{"formula": "cleavage of CH2N* into HCN* and H* on the Al/Cu-terminated (101) surface of θ-phase CuAl2", "xc": "optB88-vdW//rev-vdW-DF2", "remark": "the same calculation in rev-vdW-DF2 missed its lab check", "reaction barrier measured from the adsorbed reactant [eV]": 1.16}